Compound & System & Method & Remark & Shortest adsorbate–surface Cl–Zn distance [Å] & Shortest adsorbate–surface Si–F distance [Å] & Largest adsorption-induced change in Si-Cl bond length [Å] & Largest adsorption-induced change in Si-H bond length [Å] \\
\hline
SiH2Cl2 adsorbed on fluorinated wurtzite ZnO(0001), with 5.6 bridging F per nm² & coverage 0.92 per nm², intact & r²SCAN+rVV10 & the slab has an unscreened polarization field; at best metastable, as a reacted form is lower in r2SCAN+rVV10; a bond of the surface opens & 2.35 & 1.70 & 0.345 & 0.023 \\